Formula & Space group & Functional & Result \\
\hline
tetragonal Yb$_7$Co$_4$InGe$_{12}$ & No. 83 & r²SCAN & Ge 4p partial density of states at the Fermi level per eV per Ge atom 0.30 \\
monoclinic Y$_5$Au$_2$ & No. 15 & r²SCAN & mean Y Bader volume 22.1 Å^3; mean Au Bader volume 43.9 Å^3 \\
layered perovskite NaLaTiO$_4$ & - & r²SCAN & average Na Bader charge 0.89 e; average La Bader charge 2.12 e; average Ti Bader charge 2.26 e; average O Bader charge -1.32 e \\
rhombohedral ScMnZn$_{17}$ & No. 160 & r²SCAN & 3d-projected electron count per Sc site in the occupied bands 2.4; mean energy of the filled scandium 3d states measured from the Fermi level -1.55 eV; 3d-projected electron count per Mn site in the occupied bands 5.6; mean energy of the filled manganese 3d states measured from the Fermi level -3.59 eV; 3d-projected electron count per Zn site in the occupied bands 10; mean energy of the filled zinc 3d states measured from the Fermi level -7.93 eV \\
cubic TiCo$_4$Ir & No. 216 & r²SCAN & interband ε$_2$ at 3 eV 21; interband ε$_2$ at 5 eV 7.7 \\
monoclinic La$_4$SnBiSe$_2$ & No. 10 & r2SCAN+rVV10 & interband ε$_2$ at 0.5 eV 2.1; interband ε$_2$ at 0.75 eV 3.7; interband ε$_2$ at 1 eV 7.4; interband ε$_2$ at 1.25 eV 9.3; interband ε$_2$ at 1.5 eV 9.0; interband ε$_2$ at 2 eV 8.2 \\
rhombohedral SrRhCu$_2$Ga$_4$ & No. 166 & r²SCAN & modulus of rigidity 39.0 GPa; Young's modulus 101 GPa; transverse contraction ratio 0.29; ρ$_{calc}$ 6.97 g/cm3; K 80.5 GPa; universal anisotropy 2.2 \\
tetragonal Pt$_{12}$ZnSn$_3$ & No. 123 & r²SCAN & interband ε$_2$ at 0.5 eV 28; interband ε$_2$ at 0.75 eV 21; interband ε$_2$ at 1 eV 28; interband ε$_2$ at 1.25 eV 35; interband ε$_2$ at 1.5 eV 42; interband ε$_2$ at 2 eV 42 \\
orthorhombic BaCa$_2$IrO$_5$ & No. 71 & r²SCAN & colour parameter L* 43; CIELAB a* (+ red, − green) 14; CIELAB b* -1; C* 14 \\
monoclinic CuCoF$_6$ & No. 12 & HSE06 & magnitude of the largest Co magnetic moment within atomic spheres 3.15 Bohr magnetons; magnitude of the largest Cu magnetic moment within atomic spheres 1.27 Bohr magnetons; magnitude of the largest F magnetic moment within atomic spheres 0.21 Bohr magnetons \\
tetragonal YbAu$_2$ & No. 139 & HSE06 & computed electronic band gap 0.00 eV \\
tetragonal LiBaZr$_2$F$_{11}$ & No. 87 & r²SCAN & m$_e$* in the ab plane 33 m₀ \\
rhombohedral Zr$_2$CBi$_2$ & No. 166 & r2SCAN+rVV10 & density of electronic states at ε$_F$ 0.32 per eV per atom \\
orthorhombic CaLaPdGa & No. 38 & r²SCAN & interband ε$_2$ at 0.5 eV 60; interband ε$_2$ at 0.75 eV 54; interband ε$_2$ at 1 eV 39; interband ε$_2$ at 1.25 eV 27; interband ε$_2$ at 1.5 eV 18; interband ε$_2$ at 2 eV 12 \\
triclinic CoInF$_6$ & No. 2 & r2SCAN+U & spacing between the uppermost valence band and the next one of like spin 0.06 eV \\
orthorhombic Na$_2$MgTe$_2$ & No. 72 & r2SCAN+rVV10 & electron DOS mass m$_{de}$ 0.22 m₀; electron effective density of states (Nc) at 300 K 2.6e+18 cm^-3; splitting between the lowest and second-lowest conduction bands 0.13 eV; hole eff. mass 1.1 m₀; valence-band density-of-states effective mass 3.0 m₀; effective DOS N$_v$ (T = 300 K) 1.3e+20 cm^-3 \\
triclinic KAg$_2$SbS$_3$ & No. 2 & r²SCAN & elastic constant C$_{45}$ 0.5 GPa; elastic constant C$_{46}$ 2.0 GPa; elastic constant C$_{56}$ 0.1 GPa \\
orthorhombic Ca$_6$CuGa$_5$ & No. 65 & r²SCAN & bulk modulus 42 GPa \\
monoclinic Pb$_2$GeF$_8$ & No. 12 & r2SCAN shifted to the HSE06 gap+SOC & refractive index along the b axis at 589 nm 1.66; principal refractive index at 589 nm (axis close to the bc-plane normal) 1.69; principal refractive index at 589 nm (axis inclined 7° to c) 1.69 \\
trigonal Pb$_4$I$_7$Br & No. 156 & r2SCAN+rVV10 & average Pb Bader charge 1.02 e; average I Bader charge -0.50 e; average Br Bader charge -0.61 e \\
Cs2RbCrH6 & Fm-3m & r²SCAN & mean Cs Bader volume 36.9 Å^3; mean Rb Bader volume 27.0 Å^3; mean Cr Bader volume 11.5 Å^3; mean H Bader volume 12.2 Å^3 \\
orthorhombic PtIn$_3$ & No. 63 & r²SCAN & computed E$_g$^SOC 0.00 eV \\
wurtzite-stannite Cu$_2$MgSiS$_4$ & - & r²SCAN & 3d-projected electron count per Cu site in the occupied bands 9.8; copper 3d band centre (filled states only, valence band top at zero) -1.66 eV; 3p-projected electron count per Si site in the occupied bands 2.2; 3p-projected electron count per S site in the occupied bands 4.9; sulfur 3p band centre (filled states only, valence band top at zero) -4.16 eV \\
tetragonal Cu$_9$Al$_2$Ge & No. 123 & r²SCAN & hyperbolic spectral bandwidth Δ(ħω) 0.00 eV; average interband ε₂ between 800 and 2500 nm 23 \\